InHf2C MAX phase, -3% uniaxial strain along [1-100] by DFT-r2SCAN => density of states within about 0.2 eV of the Fermi energy 0.237 states/eV per atom, energy relative to the unstrained structure 13.95 meV per atom, axial stress under uniaxial loading (tensile positive) -8.612 GPa
NpAsS [P4/nmm], +1.5% biaxial strain in the (001) plane by DFT-PBEsol => density of states within about 0.2 eV of the Fermi energy 1.829 states/eV per atom, spin polarisation near the Fermi level 85.98 %, highest spin moment of any atom 3.558 μ_B, energy relative to the unstrained structure 7.249 meV per atom, half-trace of the in-plane stress tensor (compression negative) 3.921 GPa
VRu8 [I4/mmm] by rev-vdW-DF2 => density of states within about 0.2 eV of the Fermi energy 1.199 states/eV per atom
Ni3Co2Ru2 [Cmmm], on the lattice of Fe2Co2Ni3 by DFT-HSE06 => density of states within about 0.2 eV of the Fermi energy 0.382 states/eV per atom, spin polarisation near the Fermi level 2.57 %, highest spin moment of any atom 2.188 μ_B